Relaxed structures from a DFT study of Rh(MeCp)(chd) adsorbed on Rh(211) precovered with 7.3 CO per nm²

They can include metastable forms and reference structures, such as a clean host or a free molecule. Learned potentials proposed many of the starting structures, and made any amorphous part.

A slab (C13O13Rh120), relaxed in rev-vdW-DF2 with the first 60 atoms held:
146
Lattice="13.4753 0 0 -2.6951 13.2031 0 0 0 25" pbc="T T F"
Rh 6.738 0 6
Rh -0.27 1.32 6
Rh 6.199 2.641 6
Rh -0.808 3.961 6
Rh 5.66 5.281 6
Rh -1.347 6.601 6
Rh 5.121 7.922 6
Rh -1.887 9.242 6
Rh 4.582 10.562 6
Rh -2.426 11.883 6
Rh 2.156 0.44 6.778
Rh 8.624 1.76 6.778
Rh 1.617 3.081 6.778
Rh 8.085 4.401 6.778
Rh 1.078 5.721 6.778
Rh 7.546 7.042 6.778
Rh 0.539 8.362 6.778
Rh 7.007 9.682 6.778
Rh 0 11.002 6.778
Rh 6.468 12.323 6.778
Rh 11.05 0.88 7.556
Rh 4.043 2.2 7.556
Rh 10.511 3.521 7.556
Rh 3.504 4.841 7.556
Rh 9.972 6.161 7.556
Rh 2.965 7.482 7.556
Rh 9.433 8.802 7.556
Rh 2.426 10.122 7.556
Rh 8.894 11.443 7.556
Rh 1.887 12.763 7.556
Rh 0 0 8.334
Rh 6.468 1.32 8.334
Rh -0.539 2.641 8.334
Rh 5.929 3.961 8.334
Rh -1.078 5.281 8.334
Rh 5.39 6.601 8.334
Rh -1.617 7.922 8.334
Rh 4.851 9.242 8.334
Rh -2.156 10.562 8.334
Rh 4.312 11.883 8.334
Rh 8.894 0.44 9.112
Rh 1.887 1.76 9.112
Rh 8.355 3.081 9.112
Rh 1.347 4.401 9.112
Rh 7.816 5.721 9.112
Rh 0.808 7.042 9.112
Rh 7.277 8.362 9.112
Rh 0.27 9.682 9.112
Rh 6.738 11.002 9.112
Rh -0.269 12.323 9.112
Rh 4.312 0.88 9.89
Rh 10.78 2.2 9.89
Rh 3.773 3.521 9.89
Rh 10.241 4.841 9.89
Rh 3.234 6.161 9.89
Rh 9.702 7.482 9.89
Rh 2.695 8.802 9.89
Rh 9.163 10.122 9.89
Rh 2.156 11.443 9.89
Rh 8.624 12.763 9.89
Rh 6.731 0.001 10.64
Rh 13.186 1.313 10.646
Rh 6.182 2.638 10.649
Rh 12.66 3.958 10.635
Rh 12.106 6.6 10.643
Rh 5.105 7.918 10.649
Rh 11.58 9.244 10.641
Rh 4.564 10.559 10.646
Rh 11.033 11.879 10.648
Rh 5.643 5.277 10.652
Rh 2.136 0.427 11.43
Rh 8.603 1.768 11.43
Rh 1.595 3.066 11.415
Rh 8.066 4.397 11.433
Rh 1.055 5.719 11.411
Rh 7.525 7.035 11.432
Rh 0.516 8.363 11.416
Rh 6.987 9.67 11.428
Rh -0.022 11.007 11.429
Rh 6.446 12.317 11.418
Rh 11.046 0.886 12.194
Rh 4.043 2.197 12.204
Rh 10.51 3.519 12.195
Rh 3.502 4.837 12.185
Rh 9.969 6.164 12.202
Rh 2.967 7.482 12.203
Rh 9.423 8.799 12.189
Rh 2.421 10.132 12.194
Rh 8.894 11.438 12.202
Rh 1.882 12.76 12.198
Rh 13.46 0.003 12.989
Rh 6.467 1.311 12.992
Rh -0.538 2.653 12.993
Rh 5.915 3.961 12.99
Rh -1.078 5.281 12.994
Rh 5.374 6.598 12.99
Rh 11.854 7.919 12.996
Rh 4.835 9.245 12.988
Rh 11.317 10.55 12.991
Rh 4.31 11.888 12.994
Rh 8.872 0.422 13.695
Rh 1.836 1.766 13.697
Rh 1.317 4.396 13.691
Rh 7.773 5.711 13.695
Rh 0.757 7.032 13.7
Rh 0.243 9.662 13.695
Rh 6.687 11.01 13.697
Rh 8.295 3.058 13.859
Rh 7.2 8.347 13.859
Rh -0.336 12.301 13.861
Rh 4.317 0.879 14.534
Rh 10.259 4.842 14.536
Rh 3.206 6.142 14.542
Rh 9.724 7.496 14.547
Rh 2.653 8.803 14.539
Rh 9.18 10.119 14.537
Rh 8.592 12.767 14.544
Rh 10.872 2.216 14.571
Rh 3.75 3.531 14.551
Rh 2.239 11.455 14.572
C 7.754 2.982 15.627
C 6.641 8.216 15.618
C -0.886 12.187 15.625
C 11.464 3.776 15.755
C 4.281 5.011 15.837
C 10.316 8.99 15.789
C 2.792 13.006 15.781
C 11.863 0.987 15.858
C 3.239 10.222 15.852
C 3.852 2.165 16.037
C 9.854 6.145 16.042
C 2.657 7.408 16.017
C 8.664 11.377 16.028
O 6.173 0.002 16.705
O 7.422 2.949 16.728
O 12.178 3.981 16.656
O 6.312 8.137 16.717
O 10.997 9.136 16.727
O -1.218 12.126 16.724
O 12.496 1.052 16.837
O 4.93 5.15 16.798
O 3.881 10.284 16.825
O 3.67 2.107 17.189
O 9.696 6.1 17.199
O 2.407 7.363 17.158
O 8.444 11.326 17.175

A slab (C13O13Rh120), relaxed in rev-vdW-DF2 with the first 60 atoms held:
146
Lattice="13.4753 0 0 -2.6951 13.2031 0 0 0 25" pbc="T T F"
Rh 6.738 0 6
Rh -0.27 1.32 6
Rh 6.199 2.641 6
Rh -0.808 3.961 6
Rh 5.66 5.281 6
Rh -1.347 6.601 6
Rh 5.121 7.922 6
Rh -1.887 9.242 6
Rh 4.582 10.562 6
Rh -2.426 11.883 6
Rh 2.156 0.44 6.778
Rh 8.624 1.76 6.778
Rh 1.617 3.081 6.778
Rh 8.085 4.401 6.778
Rh 1.078 5.721 6.778
Rh 7.546 7.042 6.778
Rh 0.539 8.362 6.778
Rh 7.007 9.682 6.778
Rh 0 11.002 6.778
Rh 6.468 12.323 6.778
Rh 11.05 0.88 7.556
Rh 4.043 2.2 7.556
Rh 10.511 3.521 7.556
Rh 3.504 4.841 7.556
Rh 9.972 6.161 7.556
Rh 2.965 7.482 7.556
Rh 9.433 8.802 7.556
Rh 2.426 10.122 7.556
Rh 8.894 11.443 7.556
Rh 1.887 12.763 7.556
Rh 0 0 8.334
Rh 6.468 1.32 8.334
Rh -0.539 2.641 8.334
Rh 5.929 3.961 8.334
Rh -1.078 5.281 8.334
Rh 5.39 6.601 8.334
Rh -1.617 7.922 8.334
Rh 4.851 9.242 8.334
Rh -2.156 10.562 8.334
Rh 4.312 11.883 8.334
Rh 8.894 0.44 9.112
Rh 1.887 1.76 9.112
Rh 8.355 3.081 9.112
Rh 1.347 4.401 9.112
Rh 7.816 5.721 9.112
Rh 0.808 7.042 9.112
Rh 7.277 8.362 9.112
Rh 0.27 9.682 9.112
Rh 6.738 11.002 9.112
Rh -0.269 12.323 9.112
Rh 4.312 0.88 9.89
Rh 10.78 2.2 9.89
Rh 3.773 3.521 9.89
Rh 10.241 4.841 9.89
Rh 3.234 6.161 9.89
Rh 9.702 7.482 9.89
Rh 2.695 8.802 9.89
Rh 9.163 10.122 9.89
Rh 2.156 11.443 9.89
Rh 8.624 12.763 9.89
Rh 6.183 2.637 10.648
Rh 12.654 3.958 10.635
Rh 5.637 5.277 10.638
Rh 5.107 7.919 10.638
Rh 4.568 10.561 10.634
Rh 4.026 13.202 10.648
Rh 13.192 1.315 10.65
Rh 12.107 6.599 10.654
Rh 11.57 9.237 10.656
Rh 11.031 11.881 10.657
Rh 2.136 0.433 11.42
Rh 8.603 1.756 11.423
Rh 1.591 3.072 11.409
Rh 8.061 4.394 11.408
Rh 1.055 5.718 11.403
Rh 7.526 7.033 11.408
Rh 0.518 8.357 11.421
Rh 6.986 9.683 11.414
Rh -0.03 10.996 11.405
Rh 6.446 12.321 11.408
Rh 11.052 0.885 12.205
Rh 4.044 2.191 12.209
Rh 10.516 3.52 12.183
Rh 3.502 4.838 12.176
Rh 9.977 6.166 12.21
Rh 2.97 7.487 12.202
Rh 9.434 8.798 12.199
Rh 2.425 10.124 12.178
Rh 8.899 11.45 12.206
Rh 1.888 12.775 12.208
Rh -0.539 2.662 12.988
Rh 5.921 3.979 12.977
Rh -1.072 5.26 12.978
Rh 5.388 6.611 12.989
Rh 4.86 9.238 12.994
Rh 11.304 10.558 12.975
Rh 4.305 11.864 12.971
Rh 6.43 1.322 13.101
Rh 11.821 7.913 13.108
Rh 10.733 13.193 13.087
Rh 1.34 4.402 13.697
Rh 7.765 5.709 13.699
Rh 7.229 8.338 13.688
Rh 6.673 10.999 13.711
Rh 8.853 0.419 13.76
Rh 1.843 1.78 13.765
Rh 8.338 3.111 13.761
Rh 0.798 7.003 13.757
Rh 0.258 9.7 13.76
Rh -0.298 12.289 13.762
Rh 3.786 3.538 14.539
Rh 10.242 4.841 14.529
Rh 3.255 6.151 14.541
Rh 2.752 8.826 14.542
Rh 9.091 10.083 14.539
Rh 2.18 11.435 14.535
Rh 4.263 0.875 14.603
Rh 10.84 2.229 14.556
Rh 9.601 7.479 14.594
Rh 8.522 12.771 14.569
C 0.996 0.205 14.85
C 7.493 1.546 14.86
C -0.561 8.105 14.858
C 11.447 3.749 15.754
C 4.438 5.036 15.757
C 3.368 10.314 15.767
C 8.068 11.258 15.851
O 0.752 0.144 16.011
O 7.238 1.5 16.019
C 9.674 6.059 16.045
C 2.907 7.473 16.04
O -0.79 8.053 16.021
C 11.152 0.912 16.084
C 3.985 2.234 16.082
C 9.716 8.921 16.057
C 1.739 12.678 16.071
O 12.167 3.937 16.653
O 5.164 5.182 16.659
O 4.072 10.479 16.682
O 7.522 11.123 16.879
O 11.207 0.942 17.247
O 3.902 2.294 17.243
O 9.438 5.95 17.183
O 2.786 7.447 17.201
O 9.988 9.004 17.186
O 1.592 12.568 17.222

A slab (C13O13Rh120), relaxed in rev-vdW-DF2 with the first 60 atoms held:
146
Lattice="13.4753 0 0 -2.6951 13.2031 0 0 0 25" pbc="T T F"
Rh 6.738 0 6
Rh -0.27 1.32 6
Rh 6.199 2.641 6
Rh -0.808 3.961 6
Rh 5.66 5.281 6
Rh -1.347 6.601 6
Rh 5.121 7.922 6
Rh -1.887 9.242 6
Rh 4.582 10.562 6
Rh -2.426 11.883 6
Rh 2.156 0.44 6.778
Rh 8.624 1.76 6.778
Rh 1.617 3.081 6.778
Rh 8.085 4.401 6.778
Rh 1.078 5.721 6.778
Rh 7.546 7.042 6.778
Rh 0.539 8.362 6.778
Rh 7.007 9.682 6.778
Rh 0 11.002 6.778
Rh 6.468 12.323 6.778
Rh 11.05 0.88 7.556
Rh 4.043 2.2 7.556
Rh 10.511 3.521 7.556
Rh 3.504 4.841 7.556
Rh 9.972 6.161 7.556
Rh 2.965 7.482 7.556
Rh 9.433 8.802 7.556
Rh 2.426 10.122 7.556
Rh 8.894 11.443 7.556
Rh 1.887 12.763 7.556
Rh 0 0 8.334
Rh 6.468 1.32 8.334
Rh -0.539 2.641 8.334
Rh 5.929 3.961 8.334
Rh -1.078 5.281 8.334
Rh 5.39 6.601 8.334
Rh -1.617 7.922 8.334
Rh 4.851 9.242 8.334
Rh -2.156 10.562 8.334
Rh 4.312 11.883 8.334
Rh 8.894 0.44 9.112
Rh 1.887 1.76 9.112
Rh 8.355 3.081 9.112
Rh 1.347 4.401 9.112
Rh 7.816 5.721 9.112
Rh 0.808 7.042 9.112
Rh 7.277 8.362 9.112
Rh 0.27 9.682 9.112
Rh 6.738 11.002 9.112
Rh -0.269 12.323 9.112
Rh 4.312 0.88 9.89
Rh 10.78 2.2 9.89
Rh 3.773 3.521 9.89
Rh 10.241 4.841 9.89
Rh 3.234 6.161 9.89
Rh 9.702 7.482 9.89
Rh 2.695 8.802 9.89
Rh 9.163 10.122 9.89
Rh 2.156 11.443 9.89
Rh 8.624 12.763 9.89
Rh 6.724 0.001 10.649
Rh 13.192 1.319 10.635
Rh 12.653 3.96 10.635
Rh 12.108 6.599 10.641
Rh 4.568 10.561 10.634
Rh 6.18 2.638 10.654
Rh 5.64 5.28 10.655
Rh 5.103 7.917 10.653
Rh 11.572 9.242 10.652
Rh 11.029 11.877 10.653
Rh 2.137 0.435 11.405
Rh 8.609 1.759 11.417
Rh 1.597 3.073 11.415
Rh 8.058 4.396 11.405
Rh 1.057 5.723 11.407
Rh 7.519 7.032 11.421
Rh 0.514 8.36 11.41
Rh 6.982 9.678 11.406
Rh -0.021 10.997 11.418
Rh 6.443 12.32 11.409
Rh 11.053 0.885 12.194
Rh 4.055 2.195 12.202
Rh 10.516 3.519 12.185
Rh 3.501 4.843 12.195
Rh 9.97 6.17 12.201
Rh 2.968 7.481 12.209
Rh 9.431 8.797 12.199
Rh 2.429 10.13 12.185
Rh 8.899 11.436 12.201
Rh 1.892 12.762 12.2
Rh 13.46 0.016 12.975
Rh -0.53 2.65 12.991
Rh 5.912 3.956 12.973
Rh -1.077 5.283 12.987
Rh 11.854 7.899 12.995
Rh 4.842 9.256 12.976
Rh 4.312 11.87 12.983
Rh 6.443 1.32 13.093
Rh 5.338 6.6 13.103
Rh 11.284 10.549 13.095
Rh 1.823 1.743 13.733
Rh 1.286 4.414 13.683
Rh 0.758 7.039 13.703
Rh 6.688 11 13.703
Rh -0.312 12.328 13.746
Rh 8.88 0.422 13.76
Rh 8.348 3.104 13.761
Rh 7.79 5.692 13.765
Rh 7.236 8.385 13.754
Rh 0.264 9.652 13.761
Rh 4.23 0.828 14.549
Rh 3.688 3.537 14.521
Rh 10.259 4.829 14.52
Rh 2.694 8.804 14.533
Rh 8.599 12.773 14.528
Rh 10.896 2.222 14.572
Rh 3.135 6.124 14.6
Rh 9.711 7.499 14.577
Rh 9.083 10.092 14.573
Rh 2.223 11.443 14.561
C 7.505 1.53 14.855
C 6.404 6.815 14.855
C -1.116 10.773 14.853
C 2.997 2 15.701
C 11.448 3.768 15.777
C 3.378 10.285 15.756
C 11.812 0.959 15.897
O 7.24 1.497 16.012
C 9.684 6.068 16.017
O 6.167 6.802 16.018
O -1.353 10.756 16.016
C 8.339 11.368 15.97
C 3.778 4.811 16.064
C 2.678 7.462 16.054
C 9.739 8.861 16.069
C 1.992 12.793 16.081
O 2.419 1.899 16.723
O 12.138 3.986 16.693
O 4.115 10.393 16.654
O 12.379 1.004 16.914
O 9.405 5.95 17.144
O 7.917 11.324 17.058
O 4.036 4.824 17.199
O 2.437 7.476 17.196
O 9.983 8.937 17.204
O 2.048 12.802 17.244

A slab (C25H15O13Rh121), relaxed in rev-vdW-DF2 with the first 60 atoms held:
174
Lattice="13.4753 0 0 -2.6951 13.2031 0 0 0 30" pbc="T T F"
Rh 6.738 0 6
Rh -0.27 1.32 6
Rh 6.199 2.641 6
Rh -0.808 3.961 6
Rh 5.66 5.281 6
Rh -1.347 6.601 6
Rh 5.121 7.922 6
Rh -1.887 9.242 6
Rh 4.582 10.562 6
Rh -2.426 11.883 6
Rh 2.156 0.44 6.778
Rh 8.624 1.76 6.778
Rh 1.617 3.081 6.778
Rh 8.085 4.401 6.778
Rh 1.078 5.721 6.778
Rh 7.546 7.042 6.778
Rh 0.539 8.362 6.778
Rh 7.007 9.682 6.778
Rh 0 11.002 6.778
Rh 6.468 12.323 6.778
Rh 11.05 0.88 7.556
Rh 4.043 2.2 7.556
Rh 10.511 3.521 7.556
Rh 3.504 4.841 7.556
Rh 9.972 6.161 7.556
Rh 2.965 7.482 7.556
Rh 9.433 8.802 7.556
Rh 2.426 10.122 7.556
Rh 8.894 11.443 7.556
Rh 1.887 12.763 7.556
Rh 0 0 8.334
Rh 6.468 1.32 8.334
Rh -0.539 2.641 8.334
Rh 5.929 3.961 8.334
Rh -1.078 5.281 8.334
Rh 5.39 6.601 8.334
Rh -1.617 7.922 8.334
Rh 4.851 9.242 8.334
Rh -2.156 10.562 8.334
Rh 4.312 11.883 8.334
Rh 8.894 0.44 9.112
Rh 1.887 1.76 9.112
Rh 8.355 3.081 9.112
Rh 1.347 4.401 9.112
Rh 7.816 5.721 9.112
Rh 0.808 7.042 9.112
Rh 7.277 8.362 9.112
Rh 0.27 9.682 9.112
Rh 6.738 11.002 9.112
Rh -0.269 12.323 9.112
Rh 4.312 0.88 9.89
Rh 10.78 2.2 9.89
Rh 3.773 3.521 9.89
Rh 10.241 4.841 9.89
Rh 3.234 6.161 9.89
Rh 9.702 7.482 9.89
Rh 2.695 8.802 9.89
Rh 9.163 10.122 9.89
Rh 2.156 11.443 9.89
Rh 8.624 12.763 9.89
Rh 13.191 1.314 10.649
Rh -0.805 3.964 10.634
Rh 5.646 5.272 10.638
Rh 5.11 7.92 10.643
Rh 11.582 9.245 10.649
Rh 11.042 11.879 10.647
Rh 6.185 2.642 10.653
Rh 12.113 6.609 10.664
Rh 4.567 10.572 10.651
Rh 4.032 13.195 10.651
Rh 2.138 0.436 11.417
Rh 8.605 1.752 11.399
Rh 1.597 3.082 11.394
Rh 8.067 4.404 11.401
Rh 1.059 5.726 11.419
Rh 7.528 7.042 11.406
Rh 0.519 8.354 11.428
Rh 6.977 9.678 11.414
Rh -0.032 10.996 11.422
Rh 6.441 12.309 11.423
Rh 11.04 0.882 12.191
Rh 4.031 2.206 12.186
Rh 10.536 3.535 12.175
Rh 3.515 4.847 12.198
Rh 9.976 6.161 12.209
Rh 2.957 7.473 12.208
Rh 9.415 8.798 12.208
Rh 2.435 10.094 12.18
Rh 8.866 11.435 12.201
Rh 1.904 12.773 12.175
Rh 12.919 2.634 12.949
Rh 11.249 10.557 12.946
Rh 5.395 6.577 12.986
Rh 4.857 9.213 13.011
Rh 6.437 1.336 13.104
Rh 5.892 3.961 13.138
Rh 12.359 5.265 13.071
Rh 11.816 7.941 13.081
Rh 10.724 13.198 13.069
Rh 4.291 11.898 13.185
Rh 8.876 0.442 13.687
Rh 1.812 1.768 13.736
Rh 8.358 3.096 13.69
Rh 1.314 4.381 13.734
Rh 7.787 5.732 13.695
Rh 7.232 8.345 13.727
Rh 0.774 7.059 13.839
Rh 0.217 9.705 13.849
Rh 6.661 10.954 13.782
Rh -0.352 12.304 13.855
Rh 2.076 11.45 14.416
Rh 4.217 0.893 14.469
Rh 10.751 2.22 14.532
Rh 8.56 12.722 14.531
Rh 3.649 3.498 14.59
Rh 10.18 4.817 14.583
Rh 3.231 6.165 14.628
Rh 9.629 7.476 14.577
Rh 2.778 8.869 14.613
Rh 9.166 10.12 14.591
C 6.666 2.773 14.708
C 0.945 0.265 14.891
C -0.083 5.373 14.857
C -0.618 8.183 14.937
Rh 5.257 7.932 15.355
C -0.127 11.019 15.402
C 4.636 12.03 15.386
H 4.893 13.083 15.594
C 5.671 11.011 15.662
C 10.32 0.752 15.844
H 6.661 5.719 15.805
O 6.5 2.702 15.89
O 0.61 0.35 16.025
C 3.689 2.061 16.006
C 2.819 4.684 15.971
O -0.363 5.257 16.002
C 2.52 7.421 16.008
C 3.361 11.579 16.012
C 10.773 3.503 16.066
C 9.712 6.085 16.066
O -0.952 8.063 16.065
C 9.754 8.883 16.057
C 9.113 11.537 16.058
C 4.97 9.823 16.25
C 3.516 10.129 16.276
H 6.533 11.353 16.251
H 7.64 7.87 16.508
C 6.184 6.297 16.613
O -0.339 10.961 16.556
H 5.505 0.302 16.852
O 9.772 0.639 16.881
O 2.327 4.584 17.029
C 6.722 7.538 16.991
O 3.49 1.885 17.148
O 2.124 7.445 17.116
H 2.925 9.732 17.108
C 2.792 12.44 17.121
O 10.972 3.512 17.214
O 9.484 6.039 17.213
O 9.985 8.902 17.202
H 5.365 9.559 17.236
O 9.237 11.623 17.217
H 5.1 4.524 17.291
H 1.772 12.151 17.407
C 5.337 5.56 17.533
H 3.438 12.324 18.013
C 6.528 7.993 18.413
H 6.694 9.075 18.536
C 4.874 6.128 18.668
H 4.359 8.188 18.668
C 5.192 7.547 19.022
H 7.358 7.513 18.97
H 4.219 5.557 19.33
H 5.212 7.678 20.114

A slab (C25H15O13Rh121), relaxed in rev-vdW-DF2 with the first 60 atoms held:
174
Lattice="13.4753 0 0 -2.6951 13.2031 0 0 0 30" pbc="T T F"
Rh 6.738 0 6
Rh -0.27 1.32 6
Rh 6.199 2.641 6
Rh -0.808 3.961 6
Rh 5.66 5.281 6
Rh -1.347 6.601 6
Rh 5.121 7.922 6
Rh -1.887 9.242 6
Rh 4.582 10.562 6
Rh -2.426 11.883 6
Rh 2.156 0.44 6.778
Rh 8.624 1.76 6.778
Rh 1.617 3.081 6.778
Rh 8.085 4.401 6.778
Rh 1.078 5.721 6.778
Rh 7.546 7.042 6.778
Rh 0.539 8.362 6.778
Rh 7.007 9.682 6.778
Rh 0 11.002 6.778
Rh 6.468 12.323 6.778
Rh 11.05 0.88 7.556
Rh 4.043 2.2 7.556
Rh 10.511 3.521 7.556
Rh 3.504 4.841 7.556
Rh 9.972 6.161 7.556
Rh 2.965 7.482 7.556
Rh 9.433 8.802 7.556
Rh 2.426 10.122 7.556
Rh 8.894 11.443 7.556
Rh 1.887 12.763 7.556
Rh 0 0 8.334
Rh 6.468 1.32 8.334
Rh -0.539 2.641 8.334
Rh 5.929 3.961 8.334
Rh -1.078 5.281 8.334
Rh 5.39 6.601 8.334
Rh -1.617 7.922 8.334
Rh 4.851 9.242 8.334
Rh -2.156 10.562 8.334
Rh 4.312 11.883 8.334
Rh 8.894 0.44 9.112
Rh 1.887 1.76 9.112
Rh 8.355 3.081 9.112
Rh 1.347 4.401 9.112
Rh 7.816 5.721 9.112
Rh 0.808 7.042 9.112
Rh 7.277 8.362 9.112
Rh 0.27 9.682 9.112
Rh 6.738 11.002 9.112
Rh -0.269 12.323 9.112
Rh 4.312 0.88 9.89
Rh 10.78 2.2 9.89
Rh 3.773 3.521 9.89
Rh 10.241 4.841 9.89
Rh 3.234 6.161 9.89
Rh 9.702 7.482 9.89
Rh 2.695 8.802 9.89
Rh 9.163 10.122 9.89
Rh 2.156 11.443 9.89
Rh 8.624 12.763 9.89
Rh 6.731 0.007 10.645
Rh 6.194 2.645 10.642
Rh 12.656 3.959 10.647
Rh 12.12 6.593 10.648
Rh 5.111 7.912 10.649
Rh 11.585 9.235 10.643
Rh 4.568 10.566 10.638
Rh -0.27 1.323 10.652
Rh 5.65 5.28 10.652
Rh 11.039 11.882 10.651
Rh 2.147 0.431 11.428
Rh 8.6 1.769 11.421
Rh 1.585 3.078 11.429
Rh 8.06 4.4 11.428
Rh 1.053 5.715 11.434
Rh 7.533 7.035 11.417
Rh 0.525 8.347 11.414
Rh 6.995 9.677 11.403
Rh -0.015 11.004 11.417
Rh 6.463 12.341 11.435
Rh 11.044 0.879 12.192
Rh 4.028 2.203 12.191
Rh 10.499 3.52 12.198
Rh 3.491 4.842 12.194
Rh 9.958 6.163 12.213
Rh 2.961 7.488 12.212
Rh 9.441 8.795 12.187
Rh 2.431 10.122 12.21
Rh 8.91 11.445 12.187
Rh 1.899 12.756 12.218
Rh 6.441 1.333 12.991
Rh 12.894 2.643 12.966
Rh 5.894 3.944 12.981
Rh 12.351 5.278 12.985
Rh -1.617 7.925 12.99
Rh 4.841 9.261 12.962
Rh 11.32 10.532 12.976
Rh 4.312 11.877 12.972
Rh 5.348 6.604 13.102
Rh 10.754 13.176 13.07
Rh 7.249 8.351 13.727
Rh 0.253 9.671 13.697
Rh 6.686 10.989 13.714
Rh 8.796 0.463 13.805
Rh 1.841 1.767 13.842
Rh 8.308 3.106 13.79
Rh 0.775 7.021 13.792
Rh -0.245 12.293 13.787
Rh 1.255 4.367 13.913
Rh 7.758 5.7 13.869
Rh 4.354 0.902 14.492
Rh 3.21 6.135 14.501
Rh 2.698 8.798 14.537
Rh 9.104 10.092 14.531
Rh 2.206 11.428 14.536
Rh 8.547 12.777 14.513
Rh 10.848 2.203 14.584
Rh 3.859 3.53 14.6
Rh 10.308 4.849 14.58
Rh 9.751 7.498 14.591
C 1.021 0.134 14.859
C 6.378 6.888 14.899
C 7.734 4.278 15.32
C 0.599 5.704 15.28
C 1.291 2.953 15.379
C 8.241 0.855 15.527
C 7.791 11.231 15.633
H 5.101 9.337 15.658
C 4.711 2.276 15.917
C 11.228 3.628 15.945
C 4.09 9.649 15.926
H -1.937 10.645 15.888
H 4.456 11.86 15.902
C 3.784 4.95 16.023
O 6.06 6.985 16.043
H -1.408 8.13 15.951
O -1.996 13.173 15.996
C 11.309 0.848 16.058
C 10.286 6.24 16.064
C 9.299 8.832 16.069
C 3.715 11.075 16.052
Rh 0.755 9.869 16.264
O 0.264 5.706 16.41
O 1.065 2.858 16.524
O 7.458 4.176 16.456
O 7.939 1.01 16.633
C -1.03 8.808 16.718
C -1.311 10.212 16.673
O 7.19 11.138 16.652
C 3.25 8.899 16.81
O 5.149 2.28 17.005
O 11.706 3.721 17.005
H 3.439 7.874 17.128
C 2.741 11.175 17.121
O 11.443 0.814 17.217
O 3.851 5.109 17.182
O 10.46 6.263 17.221
O 9.167 8.846 17.233
H -0.6 12.085 17.432
H 5.827 0.038 17.545
C 2.447 9.841 17.58
C -0.595 11.007 17.607
H 0.298 7.41 17.668
C -0.127 8.412 17.734
C 2.496 12.427 17.906
H 1.458 12.778 17.867
H 2.126 9.631 18.598
C -0.396 10.55 19.026
H 2.744 12.247 18.965
C -0.235 9.025 19.105
H 0.473 11.064 19.464
H -1.11 8.556 19.591
H -1.266 10.897 19.612
H 0.628 8.741 19.726
